DFT results

At the r²SCAN+rVV10 level, rhombohedral TlYTe₂ [R3̄m] shows a density of 6.65 g/cc, an energy above the convex hull of competing phases of -54 meV atom⁻¹ and a cohesive energy Ec of 4.15 eV per atom. Measurements on TlYTe2 (R-3m) find a density of 6.49 g/cm³ (α-NaFeO2 type, X-ray density).
At the r2SCAN meta-GGA level, orthorhombic rhodium vanadate [P2₁2₁2] shows a density of 6.06 g/cc and a cohesive energy Ec of 5.38 eV per atom.